formula & symmetry & system & method & remark & substitution energy [eV] \\
\hline
triclinic InAl5P4Sb2 & P1 & Si_P (site 2 of 4), 1 in every 12 substituted & hybrid DFT (HSE06) & doubtful: it includes the strain energy of another functional's geometry & 1.91 \\